Simulation summary

strontium selenide (Sr4Se3) (space group C2/m, No. 12); PET-OMAD-S (machine-learned potential); volume: 33.5 Å³/atom
MnFeCo3NiPd2 (space group C2/m, No. 12); r2SCAN; volume: 12.6 Å³/atom